DFT results

| crystal | system | method | remark | result |
|---|---|---|---|---|
| Cl-covered Si(001)-2×1 with rebonded SB steps | reaction SiH4(g) + Cl* → SiH3* + HCl(g) (exchange with a surface group; the two bonds swap partners) at a surface Si atom that is rebonded to a step, 4.73 nm² cell | rev-vdW-DF2//r2SCAN+rVV10 | not checked against measurements | Ea from the adsorbed state 1.73 eV; ΔE‡ measured from the infinitely separated reactants 1.50 eV; reverse barrier from the adsorbed products 0.96 eV; overall kinetic barrier for reaction and desorption (largest cumulative climb between any state and a later one) 1.73 eV |
| F⁻ formation from gaseous CHF2CF2CH2F by electron-induced ion-pair dissociation, leaving CHF2CFCH2F⁺ | parent molecule: 1,1,2,2,3-pentafluoropropane | ωB97M-V//ωB97X-D3(BJ) | not checked against measurements | Eth (thermochemical, 0 K) 10.33 eV |
| a-InGaZnO4 (6.9 OH/nm²) | surface O atom (bonded to Ga, and to In of the adsorbate; accepting an H bond from O; 0.5 Å below the adsorbate-free surface's top heavy atom) beside the adsorbed product of the step O-In(NMe2)2* + H2O → O-In(NMe2)(OH)* + HNMe2 (earlier: In(NMe2)3 monomer binds at O-H and loses NMe2 as HNMe2), surface concentration Γ = 0.86 nm⁻² | PBEsol ΔSCF on r2SCAN+rVV10 geometries | its lab check passed, but had no case like this; one small patch, and a learned potential made the glass; the surface is metastable, as it has a lower form; the product may have lower forms | O 1s binding energy (referenced to the vacuum level of the adsorbate-free surface, calibrated to one measured line) 534.69 eV; O 1s core-level shift with respect to the substrate line 0.05 eV |
| non-crystalline Si3N4 with 4.3 surface NH2 and 4.3 surface NH per square nanometer | reaction N-H* + TaCl5 → N-TaCl4* + HCl, in-plane cell area 1.16 nm², pressure of the gas 10 Pa | transition-state theory on optB88-vdW//r2SCAN+rVV10 | r2SCAN+rVV10 missed its lab check on sticking probabilities; its edge-sharing tetrahedra may be unusually reactive; one patch of a glass that a learned potential made; the adsorbed by-product has given its proton to another atom; the slab has a lower form | base-10 logarithm of the reverse rate coefficient in s⁻¹ at 250 °C 8.0 |